{"compound": "Ge2 W1", "space_group": "Cmcm", "method": "GGA-PBEsol", "computed band gap [eV]": 0.00}
{"compound": "Co5 Ni1 Ru1 (11-20) surface", "space_group": "R3m", "system": "6.3 Å film", "method": "r²SCAN", "vacuum work function [eV]": 4.49}
{"compound": "Fe2Co3Ga", "space_group": "P-3m1", "system": "(10-10) surface, 10.3 Å film", "method": "HSE", "remark": "doubtful: it includes the strain energy of another functional's geometry", "γ_surf [J m-2]": 2.23}
{"compound": "Pt3 S2 Se3 Te1", "space_group": "Cm", "system": "freestanding sheet, 2 layers", "method": "r²SCAN", "computed band gap [eV]": 0.71}
{"compound": "Be1 S2 Se2 Zn3", "space_group": "Cmm2", "system": "neutral Be vacancy, 32-atom cell", "method": "r²SCAN", "mean radial shift ⟨Δr⟩ of the defect's first neighbours (negative if inward) [angstrom]": 0.055, "maximum atomic displacement in the host lattice [angstrom]": 0.141}
{"compound": "perovskite SrIrO3", "space_group": "Pnma", "method": "GGA-PBEsol", "cell volume per atom [Å³/atom]": 12.1}
{"compound": "barite (BaSO4)", "system": "(001) facet, 3.6 Å film", "method": "r²SCAN", "CBM depth below vacuum [eV]": 1.50}
{"compound": "Br4 Ra1", "space_group": "P-1", "method": "r²SCAN", "CBM effective mass [m0]": 0.85}